Simulation summary

| Formula | Symmetry | System | Theory | Calculated band gap [eV] | experiment |
|---|---|---|---|---|---|
| PbTe | Pm-3m | 1.5 GPa | DFT-r2SCAN | 0.00 | PbTe (NaCl type, Fm-3m) at ambient pressure: band gap = 0.29 eV (at L) |
| AgSrTeI | P4/nmm | - | r2SCAN0 | 1.86 | - |
| Pd4FeTa | Cmmm | - | DFT-HSE06 | 0.00 | - |
| AlInB8P6Sb4 | Pm | - | DFT-HSE06 | 0.76 | - |
| Pb3InPt4La2 | P-4m2 | same cell size and shape as La2Pt4InSn3 | DFT-PBEsol | 0.00 | - |
| C5RuSe5 | C2/c | - | DFT (LDA) | 1.15 | - |
| Zn4AuAgZr2 | Amm2 | - | DFT-PBEsol | 0.00 | - |
| ordered YInSe0.5S2.5 | Cm | - | HSE06+D3 | 1.57 | - |